GGA-PBE predicts that a (11-20)-oriented surface of w-AlN (6.2 Å film) (remark: doubtful: it includes the strain energy of another functional's geometry) has an E_surf of 2.4 J/m^2.

GGA-PBEsol gives a (11-20)-oriented surface of InGaAlP3 (P3m1) (5.9 Å film) an E_surf of 0.8 J/m^2.

r2SCAN+rVV10 gives a (10-10)-oriented surface of TiNi2Al3 (P-3m1) (7.2 Å film) (remark: doubtful: it includes the strain energy of another functional's geometry) an E_surf of 1.6 J/m^2.

GGA-PBE gives the (001) surface of ReTe2 (Pa-3) (13.1 Å film) (remark: doubtful: it includes the strain energy of another functional's geometry) an E_surf of 0.6 J/m^2.

PET-OMat-S (machine-learned potential) gives a (11-20)-oriented surface of InAlPAs (R3m) (4.1 Å film) an E_surf of 0.5 J/m^2.

GGA-PBE predicts that a (11-20)-oriented surface of GeSiC (P3m1) (5.0 Å film) (remark: doubtful: it includes the strain energy of another functional's geometry) has an E_surf of 1.1 J/m^2.

AM05 predicts that a (11-20)-oriented surface of Cd3Zn2S3Se2 (R3m) (6.1 Å film) (remark: doubtful: it includes the strain energy of another functional's geometry) has an E_surf of 0.4 J/m^2.

r²SCAN gives a (010)-oriented surface of ordered W0.75Mo0.25Si2 (Cmmm) (7.8 Å film) an E_surf of 2.6 J/m^2.